First-principles data

Crystal & System & Functional & Remark & Result \\
\hline
amorphous mixed oxide of indium, gallium and zinc in the atomic proportions 2:1:2 & O atom (neighbours Ga at 1.83 Å (which has 4 O), Ga at 1.95 Å (5 O), In at 2.21 Å (6 O); 3.92 Å from the defect) at an O vacancy (charge 0; the missing O was bonded to 2 In, 1 Ga and 1 Zn; nearest metals Zn at 1.5 Å, In at 1.9 Å, Ga at 2.5 Å, In at 2.6 Å and Zn at 3.1 Å) & HSE06 ΔSCF on r2SCAN geometries & not checked against measurements; a learned potential made the glass & core-level O 1s binding-energy shift (relative to its element's mean in the defect-free film) -0.13 eV \\
gallium zinc oxide (amorphous, 5 Ga per 1 Zn) & O atom (of a hydroxyl; neighbours Ga at 1.96 Å (which has 5 O), Ga at 1.98 Å (5 O); H at 0.969 Å; 0.97 Å from the defect) at interstitial H (charge -1; as a hydroxyl; nearest metals Ga at 2.3 Å, Ga at 2.4 Å, Ga at 2.4 Å, Ga at 2.9 Å and Ga at 3.0 Å) & r2SCAN ΔSCF & a learned potential made the glass; metals trap two of the electrons, and in HSE06 such forms are almost never as stable as charge +1; without the cell's charged background, about 0.2 eV higher per unit of positive charge & core-level O 1s binding-energy shift (relative to its element's mean in the defect-free film) 0.40 eV \\
SiO2(101) (α-cristobalite, single SiOH: 4.9 nm⁻²) & O atom (bonded to C and Ta; one of 5 alike) of intact adsorbed Ta(OEt)5, coverage 0.61 per nm² & HSE06 ΔSCF on r2SCAN+rVV10 geometries & not checked against measurements & core-level O 1s binding-energy shift (relative to O bonded to C and Ta in gaseous Ta(OEt)5) -0.33 eV \\
glassy InGaZnO4 & O atom (neighbours Zn at 1.94 Å (which has 4 O), Zn at 1.95 Å (4 O), Zn at 2.06 Å (5 O), In at 2.51 Å (6 O); 3.32 Å from the defect) at an O vacancy (charge 0; the missing O was bonded to 2 In and 2 Zn; nearest metals In at 1.7 Å, Zn at 1.8 Å, In at 2.4 Å, Ga at 3.0 Å and Zn at 3.5 Å) & HSE06 ΔSCF on r2SCAN geometries & not checked against measurements; a learned potential made the glass; includes a lasting rearrangement of the glass & core-level O 1s binding-energy shift (relative to its element's mean in the defect-free film) -0.78 eV \\